Computed values

Compound & Symmetry & Case & Functional & Result \\
\hline
Cu2PdZn & Fm-3m & - & r2SCAN & density of states within about 0.4 eV of the Fermi energy 0.309 states/eV per atom \\
HfSeTe2 & P2_1/m & - & LDA & density of states within about 0.4 eV of the Fermi energy 0.258 states/eV per atom; enthalpy of mixing ΔH_mix from the P21/m end members HfSe3 and HfTe3 -17.66 meV per atom \\
C2GePb3 & Cm & - & BEEF-vdW & density of states within about 0.4 eV of the Fermi energy 0.215 states/eV per atom \\
GeSnZr4 & Imma & - & LDA & density of states within about 0.4 eV of the Fermi energy 0.787 states/eV per atom \\
Si4Ta3Te4Zr & I4mm & (001)-plane biaxial strain: -1.2% & rVV10 & density of states within about 0.4 eV of the Fermi energy 0.392 states/eV per atom; strain energy 4.065 meV per atom; avg. in-plane stress (+ = tension) -2.411 GPa \\
In3Pd3Pt3ScZr2 & Imm2 & - & PBEsol & density of states within about 0.4 eV of the Fermi energy 0.547 states/eV per atom; maximum zone-centre vibrational frequency of the computational cell 218.1 1/cm \\
AsPS4Ti4 & P2/m & - & BEEF-vdW & density of states within about 0.4 eV of the Fermi energy 0.591 states/eV per atom \\
HfInMgZr & P2/m & - & LDA & density of states within about 0.4 eV of the Fermi energy 0.837 states/eV per atom \\